Computed values

Calculations on an O atom (neighbours Ga at 1.85 Å (which has 4 O), In at 2.15 Å (6 O), In at 2.37 Å (4 O), In at 2.44 Å (4 O); 3.06 Å from the defect) at an O vacancy (charge 0; the missing O was bonded to 2 In and 1 Zn; nearest metals In at 1.7 Å, In at 2.0 Å, Zn at 2.6 Å, Ga at 3.4 Å and Ga at 3.7 Å) in non-crystalline InGaZnO$_{4}$ (1 eV broadening, energy scale calibrated to ZnO's measured peak) with r²SCAN with half a core hole (remark: such values missed their lab check; a learned potential made the glass) yield a X-ray absorption onset E$_{onset}$ at the O K edge (0.25 Mb criterion) of 530.94 eV, a centre of gravity of the oxygen K-edge X-ray absorption spectrum over 528–548 eV of 538.29 eV, an energy position of peak 1 of 4 in the O K-edge X-ray absorption near-edge structure of 534.1 eV, an O K-edge absorption peak energy (2nd of 4 peaks) of 536.7 eV, an energy position of peak 3 of 4 in the O K-edge absorption spectrum of 539.6 eV and a 4th peak energy in O K-XANES (of 4 peaks) of 544.4 eV.